With rev-vdW-DF2, we obtain for the reaction Ru(EtCp)2* → Ru(EtCp)* + (EtCp)* on Al-terminated RuAl(100) precovered with 2.5 CH3 per nm² (surface cell area 1.61 nm²) (remark: the saddle has no imaginary mode on a rigid slab; DFT didn't follow the whole path) a stretched Ru-C bond length in the TS geometry (bond breaking) of 2.81 Å, a q_Bader(ads) at the TS of -1.48 e and a ΔE_ZPE‡ for the forward reaction of -0.15 eV.
Calculations on the reaction Ru(C2H5)Cp(CO)2* → Ru(C2H5)(CO)2* + (Cp)* on Ru(0001) precovered with 10.1 O per nm² (surface cell area 1.59 nm²) with rev-vdW-DF2 (remark: a lower path may have been missed; DFT didn't follow the whole path) yield a stretched Ru-C bond length in the TS geometry (bond breaking) of 2.20 Å, an absolute value of the transition-state imaginary frequency, frozen slab of 45 1/cm, a q_Bader(ads) at the TS of 0.39 e and a ΔE_ZPE‡ for the forward reaction of -0.06 eV.